bare monoclinic ZrO2(-111), surface Zr atom (bonded to 6 O, and to F of the adsorbate; 0.9 Å below the adsorbate-free surface's top heavy atom; one of 2 alike) beside intact adsorbed octafluorocyclobutane, coverage 0.75 per nm² by r2SCAN ΔSCF on r2SCAN+rVV10 geometries (remark: its lab check passed, but had no case like this; its calibration, in a metal, may not carry over; less sure for a transition metal in a compound) -> BE(Zr 3d5/2) relative to E_vac of the surface prior to adsorption (single-line experimental calibration) 186.69 eV